DFT results

formula & space group & case & theory & result & experiment \\
\hline
hexagonal SiGe & P-6m2 & (0001)-plane biaxial strain: -1.6% & MACE-MPA-0 (machine-learned potential) & total energy per atom referenced to zero strain 6.646 meV per atom; mean biaxial stress (tension positive) -3.131 GPa & - \\
hexagonal Be & P63/mmc & - & GGA-PBEsol & DOS within ~0.2 eV of EF 0.067 states/eV per atom; VRH shear modulus G 157.4 GPa; Hill Young's modulus EH 331.8 GPa; elastic constant C11 309.6 GPa; elastic constant C12 32.20 GPa; elastic constant C13 13.13 GPa & shear modulus = 138 GPa (polycrystal, commercial sheet), Young's modulus = 300 GPa (bulk), C11 = 298.2 GPa (hexagonal), C12 = 26.7 GPa (single crystal, 298 K, adiabatic), C13 = 14 GPa (single crystal, 298 K, adiabatic) \\
monoclinic FeNiB2 & P21/m & +1.6% [001] uniaxial strain & GGA-PBEsol & a-axis lattice constant 3.909 Å; unit-cell parameter b 2.992 Å; length of lattice vector c 5.283 Å; density 7.321 g/cm³; mean distance to the closest neighbouring atom 1.942 Å; smallest first-neighbour distance of iron 2.085 Å & - \\
rhombohedral C3Si2 & R3m & (11-20)-plane biaxial strain: -3%, cell clamped out of plane & GGA-PBEsol & mean distance to the closest neighbouring atom 1.692 Å; smallest first-neighbour distance of carbon 1.506 Å; maximum first-shell C–neighbour separation r_max 1.835 Å & - \\
Pt3CuAl4 & R3 & - & LDA & V/N 14 Å^3/atom & - \\
rhombohedral PtTiN2 & R-3m & - & GGA-PBE & density 10.56 g/cm³; mean distance to the closest neighbouring atom 2.157 Å; a-axis lattice constant 3.179 Å; length of lattice vector c 14.61 Å; mean Pt-site bond distance (CN = 6) 2.308 Å & - \\
BiSbSe3 & Immm & - & TPSS & DOS within ~0.2 eV of EF 0.468 states/eV per atom & - \\
tetragonal LuVS4 & I41/amd & -1% [110] uniaxial strain & RPBE & direction-averaged hole mass mh (harmonic mean) 1.188 m0 & - \\